DFT results

DFT (r2SCAN) gives As<sub>3</sub>Be<sub>2</sub>PSi<sub>2</sub> (C2, monoclinic) a density of 3.73 g/cm³, an energy above competing phases of 4 meV/atom and a cohesive energy of 3.95 eV/atom.
r2SCAN+rVV10 gives HgCdO2 (C2/m) a bulk modulus of 69 GPa.
r2SCAN+rVV10 predicts that MoNb<sub>3</sub>Ru (I4mm, tetragonal) has a bulk modulus of 231 GPa.
DFT (r2SCAN) gives MnNi6Zn (P4/mmm) a bulk modulus of 192 GPa.
diffusion Monte Carlo on cohesion (with LDA's fixed nodes, against r2SCAN) predicts that Al<sub>2</sub>Se<sub>4</sub>Sr (Cccm, orthorhombic) has a correction by diffusion Monte Carlo to the cohesive energy of 0.03 eV per atom.
DFT (r2SCAN) gives ReO3-type aluminum fluoride a density of 3.00 g/cm³, an energy above competing phases of 10 meV/atom and a cohesive energy of 5.42 eV/atom. When AlF3 (R-3c) is measured, the density is 3.197 g/cm³ (293 K) and the cohesive energy is 5.35 eV per atom (heats of formation).
DFT (r2SCAN) predicts that D019 Co<sub>3</sub>Pt has a largest atomic moment of 2.05 μB, a magnetisation of 1.47 T, a size of the spin polarisation at Fermi level of 43 % and a lead of parallel spins over the best other order of 98 meV per magnetic atom. In experiments on it, the saturation magnetisation is 1.382 T (hexagonal).
r2SCAN+U+rVV10 predicts that O<sub>3</sub>VY (Pnma, orthorhombic) has a shear modulus of 95 GPa and a Young's modulus of 247 GPa.
G0W0 from HSE06 gives Ca<sub>2</sub>O<sub>8</sub>V<sub>3</sub> (C2/m, monoclinic) a least direct gap within one spin by G0W0 from HSE06 of 3.12 eV, a splitting of the conduction edge between the spins by G0W0 from HSE06 of 0.49 eV, a band gap by G0W0 from HSE06 of 2.86 eV and a splitting of the valence edge between the spins by G0W0 from HSE06 of 1.82 eV.
DFT (r2SCAN) gives DyNiZn (Pnma, orthorhombic) (remark: 4f levels left out) a calculated band gap of 0.00 eV.
r2SCAN+rVV10 gives Ba<sub>5</sub>Ga<sub>6</sub>O<sub>14</sub> (Cmc2<sub>1</sub>, orthorhombic) a density of 5.53 g/cm³, an energy above competing phases of 36 meV/atom and a cohesive energy of 5.32 eV/atom.
DFT (r2SCAN) predicts that half-Heusler lithium zinc phosphide has a shear modulus of 57 GPa and a Young's modulus of 135 GPa.